Computed values

Task: estimate the rev-vdW-DF2 result for Al(CH3)2* + MoOCl4* → Al(CH3)2Cl* + MoOCl3* on Mo(110) (remark: this method missed its lab check; the path may rise further; only an estimate, as no saddle converged; further bonds break past the saddle).
Answer: barrier height from the separately adsorbed reactants 0.40 eV

Q: What does RPBE//rev-vdW-DF2 give for the reaction MoCl5* + H* → MoCl4* + HCl* on Si-terminated tetragonal MoSi2(112) precovered with 7.3 H per nm² (in-plane cell area 1.24 nm²) (remark: the layer rearranges into a higher form than its reference, and a lower one may exist; it may split as it lands; the surface itself rearranges; the barrier may be too low, as DFT didn't follow the whole path; DFT didn't follow the whole path)?
A: The barrier height from the separately adsorbed reactants is 2.03 eV.

Task: estimate the RPBE//rev-vdW-DF2 result for the Langmuir–Hinshelwood step acac(a) + CH3CH2OH(a) → Hacac(a) + CH3CH2O(a) over Ni(111) (Hacac: acetylacetone (enol), acac: acetylacetonate) (remark: a lower minimum lies just before the saddle).
Answer: barrier height from the separately adsorbed reactants 0.42 eV

Task: estimate the optB88-vdW//rev-vdW-DF2 result for the surface reaction AlH(CH3)2I(ads) + TaI4(ads) → Al(CH3)2I(ads) + TaHI4(ads) on Al-terminated Al3Ta(110) (remark: the same calculation in rev-vdW-DF2 missed its lab check; close to its periodic image, so may depend on the cell's size; only an estimate, as no saddle converged; further bonds break past the saddle).
Answer: barrier height from the separately adsorbed reactants 1.31 eV